Simulation summary

| compound | symmetry | system | theory | remark | formation energy E_f [eV] |
|---|---|---|---|---|---|
| orthorhombic Cl4Fe | Cmmm | neutral missing Cl atom (2-fold site), 40-atom cell, Fe-rich | r2SCAN+rVV10 | doubtful: it includes the strain energy of another functional's geometry | -0.79 |
| tetragonal Ag3In4SnSr2 | P-4m2 | neutral missing Ag atom (5-fold site), 30-atom cell, from the pure elements | HSE06 | doubtful: it includes the strain energy of another functional's geometry | 0.80 |
| triclinic F2MnO8P2V | P-1 | neutral missing O atom (site 1 of 4), 28-atom cell, from the pure elements | PBEsol | - | 3.12 |
| ZrTi2SnSe8 | C2/m | neutral Sn-on-Ti antisite, 36-atom cell, from the pure elements | r2SCAN+rVV10 | - | 2.75 |
| tetragonal MgPdPt4Sb | P4/mmm | neutral missing Mg atom, 28-atom cell, from the pure elements | HSE06 | doubtful: it includes the strain energy of another functional's geometry | 4.12 |
| triclinic Al3In3N4P2 | P1 | neutral missing Al atom (site 2 of 3), 24-atom cell, from the pure elements | r²SCAN | - | 3.46 |
| tetragonal Al3Ba2Ge4Mg | P-4m2 | neutral missing Al atom (4-fold site), 30-atom cell, from the pure elements | SCAN | doubtful: it includes the strain energy of another functional's geometry | -0.40 |
| monoclinic CaCu4Mg8 | C2/m | neutral missing Cu atom, 26-atom cell, from the pure elements | PET-OMat-S (machine-learned potential) | - | 1.04 |
| orthorhombic Al4NbNi2Ru3 | Amm2 | neutral missing Al atom (next to 6 Al, 2 Ni and 6 Ru), 40-atom cell, from the pure elements | PET-OMAD-S (machine-learned potential) | - | 3.50 |
| triclinic PbS3Sn2 | P-1 | neutral Sn-on-Pb antisite defect, 36-atom cell, from the pure elements | HSE06 | doubtful: it includes the strain energy of another functional's geometry | 0.12 |
| tetragonal AsScSe | I4/mmm | neutral missing As atom, 30-atom cell, from the pure elements | mBEEF | doubtful: it includes the strain energy of another functional's geometry | 0.71 |
| monoclinic Te8Ti5 | C2/m | neutral Ti self-interstitial, 26-atom cell, Te-rich | optB88-vdW | doubtful: it includes the strain energy of another functional's geometry | 1.68 |
| monoclinic B8Co7Ni | Pm | neutral O interstitial, 32-atom cell, from the pure elements | r2SCAN+rVV10 | - | 3.93 |
| tetragonal C6NbTa2V3 | P4mm | neutral missing vanadium atom (site 3 of 3), 48-atom cell, from the pure elements | HSE06 | doubtful: it includes the strain energy of another functional's geometry | 4.50 |
| tetragonal Ca2Pt4Si3Zn | P-4m2 | neutral missing Pt atom (site 1 of 3), 40-atom cell, from the pure elements | PBEsol | - | 1.78 |
| monoclinic Ge4NbTa | C2/m | neutral missing Ge atom (next to 5 Ge, 3 Nb and 2 Ta), 48-atom cell, from the pure elements | r2SCAN+SOC | doubtful: it includes the strain energy of another functional's geometry | 2.53 |
| rhombohedral Cd4Hg3S6Se | R3m | neutral missing S atom (site 6 of 6), 42-atom cell, from the pure elements | PBEsol | - | 1.99 |
| rhombohedral MoNb3S7Se | R3m | neutral missing Nb atom (site 3 of 3), 36-atom cell, from the pure elements | optB88-vdW | doubtful: it includes the strain energy of another functional's geometry | 5.80 |
| trigonal AsIn4N3 | P3m1 | neutral missing In atom (site 3 of 4), 32-atom cell, from the pure elements | PET-OMat-S (machine-learned potential) | - | 0.00 |
| trigonal CuSnZr | P31m | neutral Sn-on-Zr antisite defect, 27-atom cell, from the pure elements | r²SCAN | - | 2.01 |
| trigonal Ga3Mg3PdPt2 | P31m | neutral missing Pt atom, 27-atom cell, from the pure elements | rVV10 | doubtful: it includes the strain energy of another functional's geometry | 2.10 |
| tetragonal GaHf2Pt9 | P4/mmm | neutral missing Pt atom (site 3 of 4), 24-atom cell, from the pure elements | MACE-MPA-0 (machine-learned potential) | - | 2.24 |
| orthorhombic Au3Pd | Pmm2 | neutral H interstitial, 32-atom cell, Pd-rich | r2SCAN+SOC | doubtful: it includes the strain energy of another functional's geometry | 0.18 |
| tetragonal AgAu5 | P4/mmm | neutral missing Au atom (site 2 of 3), 24-atom cell, Ag-rich | r2SCAN-L | doubtful: it includes the strain energy of another functional's geometry | 0.22 |
| Sr3PbTe4 | Pmmm | neutral Pb vacancy, 32-atom cell, from the pure elements | MACE-MPA-0 (machine-learned potential) | - | 1.66 |
| Se3TeZr2 | - | neutral Se-on-Te antisite defect in a sheet, 36-atom cell, from the pure elements | r2SCAN+SOC | doubtful: it includes the strain energy of another functional's geometry | -0.79 |
| tetragonal GeIn4La3 | I4/mcm | neutral In-on-La antisite defect (10-fold site), 32-atom cell, from the pure elements | PET-OMAD-S (machine-learned potential) | - | 1.54 |
| monoclinic C5MoTiZr3 | Cm | neutral missing C atom (site 5 of 5), 30-atom cell, from the pure elements | HSE06 | doubtful: it includes the strain energy of another functional's geometry | -1.03 |
| tetragonal InOScY2 | P4/mmm | neutral missing O atom, 30-atom cell, from the pure elements | MACE-MPA-0 (machine-learned potential) | - | 6.74 |
| cubic In3N4Y | Pm-3m | neutral missing N atom (next to 6 In), 32-atom cell, from the pure elements | r²SCAN | - | 1.92 |
| orthorhombic AlAs2B2P | Imm2 | neutral missing As atom, 30-atom cell, from the pure elements | PBEsol | - | 4.32 |
| tetragonal AlGa2InSb4 | P-4m2 | neutral Al-on-Sb antisite defect (next to 2 Ga and 2 In), 32-atom cell, from the pure elements | HSE06 | doubtful: it includes the strain energy of another functional's geometry | 2.00 |